Q: What does PBE+D3(BJ) give for Zn3Cd2MgO6 (C2)?
A: The incompressibility is 119 GPa.

Q: What does HSE06 give for Nb2ScLaO8 (C2)?
A: The calculated band gap E_g is 4.85 eV.

Experimentally, Mg (P63/mmc) has a mean surface energy of 0.79 J/m².
Q: What does EAM (force field) give for the (10-11) face of magnesium metal (R-3m) (11.0 Å film)?
A: The surface energy is 0.37 J m⁻².

Q: What does PBEsol give for a (10-10) film of NiCu2Al3 (about 7 Å thick ({211} on the underlying cubic axes))?
A: The a-axis length is 4.132 Å, the lattice parameter b is 5.065 Å, the mean distance to the closest neighbouring atom is 2.459 Å and the thickness d from the bottommost to the topmost atom is 5.654 Å.

Q: What does r2SCAN+D3(BJ) give for a nanosheet of scandium(III) chloride (R-3) (3 layers)?
A: The cleavage energy E_cl is 0.19 J m⁻².

Task: estimate the PBE result for the (100) surface of AuPS4 (I-4) (13.1 Å film).
Answer: electron affinity 5.23 eV

Q: What does PBE give for v_Li^{0} in ZnLi (P4/mmm) (32-atom cell)?
A: The D(E) averaged from about 0.4 eV below to about 0.4 eV above E_F is 0.314 states/eV per atom.

Q: What does LDA give for the (100) surface of HfTiO4 (I-4m2) (5.8 Å film)?
A: The E_vac − E_VBM is 6.92 eV.

Q: What does PBE give for a neutral Zn vacancy (site 2 of 2) in Cd2ZnTe3 (P3m1) (36-atom cell)?
A: The mean radial displacement of the defect's first coordination shell (positive outward) is -0.034 Å and the max. displacement of host atoms is 0.318 Å.

Task: estimate the PBEsol result for a nanosheet of GaAlSeS.
Answer: a-axis length 3.657 Å, lattice parameter b 9.820 Å, mean distance to the closest neighbouring atom 2.377 Å, thickness d from the bottommost to the topmost atom 3.109 Å, average bond length from Ga to its 4 closest atoms 2.480 Å and average bond length from Al to its 4 closest atoms 2.386 Å

Task: estimate the PBE0@PBE result for the (010) face of hafnium zirconate (Pc) (5.2 Å film).
Answer: electron affinity 2.39 eV

Task: estimate the HSE06 result for Mg2Zn3CdO6 (Cm).
Answer: calculated band gap E_g 2.46 eV

When TiYO3 (Pnma) is measured, the ordered moment is 0.77 μB (powder, for Ti, low temperature, neutron diffraction).
Task: estimate the PBE result for TiYO3 (R3c).
Answer: D(E) averaged from about 0.4 eV below to about 0.4 eV above E_F 0.417 states/eV per atom, largest atomic spin magnetic moment 0.717 Bohr magnetons and energy of mixing ΔE_mix (reference states: Y2O3 and Ti2O3, both in space group R-3c) 36.51 meV per atom

Task: estimate the r2SCAN result for the (001) face of zinc tin trioxide (C2/m) (22.9 Å film) (remark: doubtful: it includes the strain energy of another functional's geometry).
Answer: surface energy 1.02 J m⁻²

Task: estimate the PET-OMat-S (machine-learned potential) result for ScSbSeTe2 (R3m) (remark: doubtful: it includes the strain energy of another functional's geometry).
Answer: formation enthalpy -0.74 eV per atom

Q: What does PBE give for FeTeO4F (C2/c) (remark: not the ground state; doubtful: the gap is so narrow that the bands may be inverted)?
A: The harmonic mean of the directional hole effective masses is 0.851 mₑ.